Calculated properties

Formula & System & Method & Remark & Result \\
\hline
In0.5Ga0.5P(001)-2x2 covered with H & band of the symmetric C-H stretch of CH3 bonded to Zn (one mode per cell) at the reacting site after the step Zn(CH3)2(g) + H* → ZnCH3* + CH4(g) (at a surface P atom; with one H on each dimer), simulation cell of 1.3 nm² & r²SCAN+rVV10 & the product may have lower forms & mean length of the stretching bonds 1.092 Å; Cartesian force constant between the bond's two atoms (along the bond) 30.5 eV/Å² \\
pristine m-WO3(001) surface & band of the W-O stretch of O bonded to Mo and W (mixed with the Mo-O stretch of O bonded to Mo and W; Mo-Cl stretch of Cl bonded to Mo; one mode per cell) at the reacting site after the step MoO2Cl2 → MoO2Cl* + Cl*, simulation cell of 1.1 nm² & rev-vdW-DF2 & the product may have lower forms & mean length of the stretching bonds 1.938 Å \\
hydroxylated α-Al2O3(0001), with 15.3 bridging OH per nm² & band of the antisymmetric Al-O stretch of OH bonded to two Al (one mode per cell) at the reacting site after the step O-H* + O-HfCl3* → (O)2HfCl2* + HCl (earlier: HfCl4 binds at O-H and loses Cl as HCl), 1.4 nm² cell & DFT (PBEsol) & the product may have lower forms & mean length of the stretching bonds 1.844 Å \\
(101) surface of α-cristobalite SiO2 with 4.9 Q³ silanols/nm² & band of the antisymmetric C-H stretch of CH3 bonded to Al (8 modes per cell) at the reacting site after the step O-SiMe3* + Al2Me6 → O-Al2Me5* + SiMe4 (earlier: SiMe3(NMe2) binds at O-H and loses NMe2 as HNMe2), simulation cell of 1.6 nm² & rev-vdW-DF2 & the product may have lower forms & mean length of the stretching bonds 1.105 Å \\
Si(100)-(2×1):H,OH (one of each per dimer, OH at the same end of every dimer in a row) & band of the Si-O stretch of OH bonded to Si (2 modes per cell) at the reacting site before the step O-H* + MoO2Cl2 → O-MoO2Cl* + HCl, simulation cell of 1.2 nm² & DFT (PBEsol) & - & mean length of the stretching bonds 1.677 Å \\
(110) face of GaAs whose topmost Ga atoms each carry one OH and whose topmost As atoms each carry one H & band of the Ga-O stretch of OH bonded to Ga (5 modes per cell) at the reacting site before the step O-H* + MoO2Cl2 → O-MoO2Cl* + HCl, simulation cell of 1.4 nm² & DFT (PBEsol) & - & mean length of the stretching bonds 1.819 Å \\
bare Ru(0001) & band of the symmetric C-H stretch of CH3 bonded to three Ru (one mode per cell) at the reacting site before the step Me* → CH2* + H* (earlier: Me is adsorbed alone), 1.0 nm² cell & DFT (PBEsol) & - & mean length of the stretching bonds 1.134 Å \\
bare a-InGaZnO4 & band of the symmetric C-H stretch of CH3 bonded to two Zn (one mode per cell) at the reacting site after the step AlMe2* → AlMe* + Me* (earlier: AlMe3 monomer dissociates at its bond to Me), simulation cell of 1.2 nm² & r²SCAN+rVV10 & one small patch, and a learned potential made the glass; the product may have lower forms & mean length of the stretching bonds 1.098 Å; Cartesian force constant between the bond's two atoms (along the bond) 29.3 eV/Å² \\
hydroxylated m-HfO2(-111) with 2.3 terminal and 2.3 bridging OH groups per nm² & band of the C-C stretch of CH3 bonded to C (mixed with the rock of CH3 bonded to C; the lower in wavenumber of 2 such; one mode per cell) at the reacting site after the step OH* + EtSH → SEt* + H2O, simulation cell of 1.3 nm² & r²SCAN+rVV10 & the product may have lower forms & mean length of the stretching bonds 1.519 Å; Cartesian force constant between the bond's two atoms (along the bond) 18.8 eV/Å²; share of the named motion in the band 42 % \\
Ir(111) + 1/4 ML O (fcc hollows, 2×2) & band of the antisymmetric Ru-C stretch of CH bonded to two C and Ru (mixed with the skeletal bend at Ru bonded to 10 C; skeletal bend at C bonded to three C and Ru; the higher in wavenumber of 2 such; one mode per cell) at the reacting site after the step Ru(EtCp)2 → C14H17Ru* + H* (Ru(EtCp)2 dissociates at a C-H bond of an ethyl's CH3), simulation cell of 1.0 nm² & DFT (PBEsol) & the product may have lower forms & mean length of the stretching bonds 2.177 Å \\
hydroxylated hexagonal La2O3(0001), with 10.0 OH per nm² & band of the symmetric Hf-O stretch of O bonded to Hf and three La (mixed with the La-O stretch of O bonded to Hf and three La; one mode per cell) at the reacting site after the step O-H* + O-HfCl3* → (O)2HfCl2* + HCl (earlier: HfCl4 binds at O-H and loses Cl as HCl), 1.2 nm² cell & r²SCAN+rVV10 & one of several forms of this termination; the product may have lower forms & mean length of the stretching bonds 2.001 Å; Cartesian force constant between the bond's two atoms (along the bond) 11.3 eV/Å²; share of the named motion in the band 46 % \\
amorphous Si3N4 with 4.3 NH2 and 4.3 NH per nm² & band of the antisymmetric N-H stretch of NH2 bonded to Si (the lower in wavenumber of 2 such; one mode per cell) at the reacting site before the step N-H* + Hf(NMe2)4 → N-Hf(NMe2)3* + HNMe2, 1.2 nm² cell & r²SCAN+rVV10 & one small patch, and a learned potential made the glass & mean length of the stretching bonds 1.014 Å; Cartesian force constant between the bond's two atoms (along the bond) 41.2 eV/Å² \\
bare (110)-oriented Mo & band of the Pt-C stretch of CH3 bonded to Pt (mixed with the Pt-C stretch of CH3 bonded to two Mo and Pt; one mode per cell) at the reacting site after the step Pt(MeCp)Me3 → Pt(MeCp)Me2* + Me*, simulation cell of 1.1 nm² & rev-vdW-DF2 & other bonds also changed, which the equation doesn't show; the product may have lower forms & mean length of the stretching bonds 2.123 Å \\
bare Cu(111) & band of the antisymmetric Si-C stretch of CH3 bonded to Si (mixed with the rock of CH3 bonded to Si; 2 modes per cell) at the reacting site after the step SiMe3(NMe2) → SiMe3* + NMe2*, 0.9 nm² cell & rev-vdW-DF2 & the product may have lower forms & mean length of the stretching bonds 1.903 Å \\
(10-10) face of AlN whose topmost Al atoms each carry one NH2 and whose topmost N atoms each carry one H & band of the antisymmetric Al-N stretch of N bonded to three Al and Hf (3 modes per cell) at the reacting site after the step N-H* + N-Hf(NH2)3* → (N)2Hf(NH2)2* + NH3 (earlier: HfCl4 binds at N-H and loses Cl as HCl, then NH3 replaces the grafted group's Cl with NH2, releasing HCl (three times)), simulation cell of 0.9 nm² & r²SCAN+rVV10 & the product may have lower forms & mean length of the stretching bonds 1.857 Å; Cartesian force constant between the bond's two atoms (along the bond) 10.7 eV/Å²; share of the named motion in the band 43 % \\
bare (110) facet of InAs & band of the In-N stretch of N bonded to two C and In (mixed with the skeletal bend at N bonded to two C and In; one mode per cell) at the reacting site after the step SiMe3(NMe2) → SiMe3* + NMe2*, simulation cell of 1.6 nm² & rev-vdW-DF2 & the product may have lower forms & mean length of the stretching bonds 2.106 Å \\